Calculated properties

Formula	Symmetry	Case	Method	Remark	Result
the aqueous cleavage of the Zr-N bond of ZrF3-NHZr(OH)3 (a cluster model of the oxidised surface of a nitride of Zr) by HCl	-	3 further explicit waters, etchant at 1 mol/L, its parts already together, a path on which the metal first binds the new group	ωB97M-V/SMD//B3LYP-D4	this method missed its lab check; the metal has fewer neighbors than in many solids, so may react far more easily than its film; the metal may hold too few waters; ωB97M-V's barriers on metals are below measured ones; forms with a further bridge, which can be much lower, were left out	gas-phase electronic term ΔE‡_gas of the Gibbs energy of activation at 25 °C 65.1 kJ/mol; continuum solvation component of the Gibbs free energy barrier at 25 °C 0.6 kJ/mol; zero-point energy contribution to the Gibbs free energy of activation at 25 °C -3.6 kJ/mol; thermal enthalpy component of the free energy barrier at 25 °C -0.7 kJ/mol; ΔG‡ − ΔH‡ at 25 °C (entropic term, −TΔS‡) 1.8 kJ/mol
a-HfO2 with OH coverage of 6.7 nm⁻²	-	Si atom (bonded to O and 3 C) of intact adsorbed SiMe3(OEt), adsorbate coverage of 0.84 per nm²	r2SCAN on r2SCAN+rVV10 geometries	one small patch, and a learned potential made the glass	ground-state Bader charge of Si 2.90 e; Bader charge on core-ionised Si, counting the hole's positive charge 2.13 e; ΔN_Bader of the adsorbate (core-hole state minus ground state, overestimates charge transfer) 0.10
amorphous phase of In-Ga-Zn-O with 3:1:2 cation stoichiometry	-	O atom (bonded to 2 In and 1 Zn at 1.95 to 2.08 Å), quenched structure 7, no defects	r2SCAN with semicore states	such values missed their lab check; a learned potential made the glass	electric quadrupole coupling constant C_Q of the O-17 nucleus 3.30 MHz
ligand-dissociation step Rh(cyclo[CH2CH2CHCHCH2CHCHCH])* ⟶ Rh* + cyclo[CH2CH2CHCHCH2CHCHCH]* at the Rh(211) surface	-	-	RPBE//rev-vdW-DF2	this method puts whole depositions too far uphill	reaction energy with each species adsorbed separately 0.14 eV
amorphous InGaZnO4 of low density (5.53 g/cm³)	-	Ga atom (bonded to 4 O at 1.81 to 1.93 Å), defect-free, quenched sample 7	LAK on r2SCAN geometries	such values missed their lab check; a learned potential made the glass	⁷¹Ga NMR quadrupolar coupling parameter C_Q 19.5 MHz
the reaction BH2N(CH3)2* → N(CH3)2* + BH2* on Mo(111)	-	-	optB88-vdW//rev-vdW-DF2	not checked against measurements	reaction energy with each species adsorbed separately -0.27 eV
alpha-Al2O3	-	H(i) diffusion, path: the lowest for long-range travel, charge -1	r²SCAN	not checked against measurements	migration barrier at a hydrostatic volumetric strain of -1.5% 1.494 eV; migration barrier at a hydrostatic volumetric strain of +1.5% 1.387 eV; E_m at -2% biaxial (001) in-plane strain 1.421 eV; E_m at +2% biaxial (001) in-plane strain 1.474 eV; diffusion barrier for the most favourable orientation under uniaxial [100] loading, strain -1% 1.375 eV; diffusion barrier for the most favourable orientation under uniaxial [100] loading, strain +1% 1.325 eV
the reaction Al(iPr-amd)(CH3)2* → Al(iPr-amd)(CH3)* + CH3* on Al/Ni-terminated NiAl(110)	-	iPr-amd: N,N'-diisopropylacetamidinate	r2SCAN+rVV10//rev-vdW-DF2	this method puts whole depositions too far uphill	reaction energy with each species adsorbed separately -0.68 eV
CHCHCHCHCCHC* + O* → CHCCHCHCCHC* + OH* on Ru(10-11)	-	-	rev-vdW-DF2	-	C–H distance in the transition state, breaking bond 1.48 Å; forming H-O bond distance at the TS 1.22 Å; modulus of the imaginary harmonic frequency of the transition structure on a rigid slab 1568 1/cm; Bader charge on the adsorbate in the transition state (net) -2.02 e; ΔE_ZPE‡ for the forward reaction -0.16 eV
Ir	Fm-3m	substitutional Re on the Ir site at the (111) intrinsic stacking fault	PBEsol on r2SCAN geometries	not checked against measurements	segregation energy at the site closest to the fault plane (negative = bound) -0.183 eV
HfZrO4	Pc	N at an interstitial site (N(i)), polar orthorhombic phase, Hf and Zr in alternate (001) planes, charge +2, spin 1/2, about C1 symmetry, nucleus: O with 1 N at 1.37 Å, 2 Hf at 2.25 to 2.27 Å and 1 Zr at 2.54 Å, 1.37 Å from the atom with the most spin	HSE06	-	smallest-magnitude principal value of the ¹⁷O hyperfine tensor 0.27 MHz; oxygen-17 hyperfine interaction tensor eigenvalue with the middle absolute value 3.55 MHz; ¹⁷O A-tensor eigenvalue of largest magnitude -58.7 MHz; core correction A_1c to the ¹⁷O Fermi-contact hyperfine coupling 14.0 MHz
the gas-phase dissociative electron attachment e⁻ + ZrClBr3 → ZrClBr2⁻ + Br	-	-	PBE0-D3(BJ)//ωB97X-D3(BJ)	not checked against measurements; a ground state's spin is unsure	E_th (thermochemical, 0 K) 2.72 eV
monoclinic P21/c Hf0.5Zr0.5O2 co-doped with Gd (12.5%) and Nb (12.5%) on the cation sublattice	-	fully relaxed Hf12Zr12Gd4Nb4O64 supercell, one special quasi-random structure	LDA	-	mean static relative permittivity at constant strain 20.2; lowest eigenvalue of the clamped static dielectric tensor 16.1; ε_2^S (static, ε_1^S ≤ ε_2^S ≤ ε_3^S, principal values) 21.2; highest principal static relative permittivity at constant strain 23.4
InGaZnO4 (R3m) with Sn on 4% of the In sites (4.9×10²⁰ cm⁻³)	-	crystal with Ga and Zn in separate layers, periodic array of neutral dopants, at the undoped r2SCAN lattice, no spin-orbit coupling	r²SCAN	not checked against measurements	E_F relative to the CB edge 0.783 eV
amorphous phase of In-Ga-Zn-O with 1:3:6 cation stoichiometry	-	Zn atom (bonded to 4 O; 2.56 Å from the defect) at interstitial H (charge -1; as a hydroxyl; nearest metals Zn at 2.4 Å, Zn at 2.5 Å, Zn at 2.6 Å, Ga at 2.6 Å and Zn at 3.0 Å)	r²SCAN	not checked against measurements; a learned potential made the glass; metals trap two of the electrons, and in HSE06 such forms are almost never as stable as charge +1; includes a lasting rearrangement of the glass; without the cell's charged background, about 0.2 eV higher per unit of positive charge; with the core hole its sign may differ	Zn 1s binding energy shift in the initial-state approximation, relative to the Zn mean in the pristine film 0.00 eV; Zn 1s binding energy shift in the initial-state approximation, relative to the same atom without the defect 0.03 eV
fluorite-type CoSi2	Fm-3m	monocrystalline with (111) top facet, current flow in the plane of that facet and normal to [10-1], zero surface specularity	r2SCAN + a Boltzmann size-effect model	not checked against measurements; its bulk resistivity comes from a calculation that missed its lab check	resistivity at 295 K for a film thickness of 5 nm 19.0 micro-ohm cm; resistivity at 295 K for a film thickness of 10 nm 13.8 micro-ohm cm; resistivity at 295 K for a film thickness of 20 nm 11.1 micro-ohm cm
Ru substitutional at the W site of freestanding single-layer 2H-WSe2	-	-	r2SCAN+rVV10 + spin-orbit coupling	such values missed their lab check	charge-state transition level (+1/+2) referenced to the VBM -0.56 eV; charge-state transition level (+1/+2) under the CBM 1.97 eV; defect level ε(+2/+1) with respect to the vacuum level -5.65 eV; charge-state transition level (0/+1) referenced to the VBM 0.28 eV; charge-state transition level (0/+1) under the CBM 1.13 eV; defect level ε(+1/0) with respect to the vacuum level -4.81 eV
free pair of neutral boron and rhenium atoms	-	lowest-energy state found, zero impact parameter, as a function of c.m. collision energy	scalar-relativistic ωB97M-V	not checked against measurements	minimum interatomic separation R_min in a collision at 1000 eV 0.4169 Å; minimum interatomic separation R_min in a collision at 3000 eV 0.2723 Å
gaseous InCl2(Me-amd)	-	name: dichloro(N,N'-dimethylacetamidinato)indium	ωB97M-V//ωB97X-D3(BJ)	-	E(cation//cation) − E(cation//neutral) -0.34 eV
Mn at the Ru(0001)/O-terminated α-quartz SiO2(0001) coincidence interface	-	areal solute density 1/0.82 nm⁻², commensurate 13:4 surface cells, θ = 13.9°, ε(SiO2) = -0.9%, -0.9%	GGA-PBEsol	the same calculation in r2SCAN missed its lab check; an idealized interface, with no sites tried inside the SiO2; the fracture surfaces are metastable; the bare oxygen-rich face may have a lower form	Rice-Wang strengthening energy per solute atom (positive = strengthening, negative = embrittling), solute remaining on the Ru surface 0.54 eV
La2MgCu2	P4/mbm	r²SCAN geometry	r2SCAN + spin-orbit coupling	-	mean Fermi velocity v_F 3.52 ×10⁵ m/s
a-Ga2O3	-	O atom (bonded to 3 Ga; 2.67 Å from the defect) at an O vacancy holding one H (charge -1; as H on metal; the missing O was bonded to 4 Ga; nearest metals Ga at 1.2 Å, Ga at 1.5 Å, Ga at 3.2 Å, Ga at 3.4 Å and Ga at 3.4 Å)	HSE06 on r2SCAN geometries	such values missed their lab check; a learned potential made the glass; metals trap two of the electrons, and in HSE06 such forms are almost never as stable as charge +1	electric quadrupole coupling constant C_Q of the O-17 nucleus 7.58 MHz
SiO2	P3121	α-quartz phase, (10-10) biaxial tension with equal in-plane strains, zero out-of-plane normal stress	GGA-PBEsol	-	mean in-plane Cauchy stress at a biaxial strain of 5.2% 5.50 GPa; mean in-plane Cauchy stress at a biaxial strain of 5.5% 5.99 GPa; mean in-plane Cauchy stress at a biaxial strain of 6% 7.00 GPa; mean in-plane Cauchy stress at a biaxial strain of 8% 10.9 GPa; mean in-plane Cauchy stress at a biaxial strain of 10% 14.7 GPa; mean in-plane Cauchy stress at a biaxial strain of 12% 18.4 GPa
gaseous NiO(OH)	-	name: hydroxooxonickel	CCSD(T)//ωB97X-D3(BJ)	not checked against measurements	vertical ionization energy 10.66 eV; vertical electron affinity EA_v 2.98 eV; adiabatic electron affinity (EA_a) 3.02 eV; anion vertical electron detachment energy (VEDE) 3.11 eV
bixbyite In2O3	Ia-3	Al atom occupying an In lattice site (Al(In)), In site with S6 symmetry, charge state +2	r²SCAN	-	Al off-site displacement Δr 0.24 Å
ZnO:Se (P63mc, [Se] = 2.6×10²¹ cm⁻³, 6.25% of O sites)	-	periodic dopants in charge state q = 0, undoped lattice parameters from r2SCAN, w/o SOC	HSE06 on r2SCAN geometries	not checked against measurements	host-core-aligned shift of the conduction band minimum (CBM) with doping 0.155 eV; fraction of spectral weight preserved at the conduction band edge 92 %; Se character of the CBM 2.6 %
TiBr4 adsorbate on a hydroxylated monoclinic ZrO2(-111) surface with a bridging OH coverage of 4.5 per nm²	-	undissociated, 0.75 molecules/nm²	r2SCAN+rVV10	not checked against measurements; a bond of the surface opens	energy of adsorption, negative when adsorption is favorable -2.78 eV
amorphous Si3N4 surface with 4.3 NH2 nm⁻² and 4.3 NH nm⁻²	-	MoCl5 adsorbed on a full inhibitor layer of butylamine (bound by BuNH2 → C4H11N*; 1.7 per nm²), cell footprint 1.16 nm², gas pressure set to 10 Pa	transition-state theory on HSE06-D3(BJ)//r2SCAN+rVV10	not checked against measurements; its electronic state is in doubt; one patch of a glass that a learned potential made; the slab has a lower form; with estimated vibrations	log10 of the equilibrium fractional coverage by the intact molecule at 400 °C, ignoring reactions 0.0
gas-phase reaction BiCl2(SH) → BiCl2 + SH	-	-	a collision-limit estimate on ωB97M(2)//PBE0-D3(BJ)	not checked against measurements	log10(k∞,max/s⁻¹) at 200 °C -7.5; log10(k∞,max/s⁻¹) at 300 °C -3.2; log10(k∞,max/s⁻¹) at 400 °C -0.1
CH3CH2CH3* on TiSi2(131) (C54 phase, Si/Ti termination, cell with a < b < c)	-	-	rev-vdW-DF2	-	shortest C-Ti distance (adsorbate C, surface Ti) 2.58 Å; shortest H-Ti distance (adsorbate H, surface Ti) 2.14 Å; C–C bond length in the adsorbate 1.53 Å
gas-phase dissociative electron attachment e⁻ + WMe4 → WMe3⁻ + CH3	-	-	ωB97M-V//ωB97X-D3(BJ)	not checked against measurements; spin-contaminated	E_th (thermochemical, 0 K) 2.76 eV
gas-phase reaction Ge(nPr)Cl3 → GeCl3 + nPr	-	-	a collision-limit estimate on CCSD(T)//PBE0-D3(BJ)	not checked against measurements	log10(k∞,max/s⁻¹) at 200 °C -16.5; log10(k∞,max/s⁻¹) at 300 °C -10.1; log10(k∞,max/s⁻¹) at 400 °C -5.6